First-principles data

Within r²SCAN, Rh (#63) is found to have a states at the Fermi level of 1.47 per eV per atom.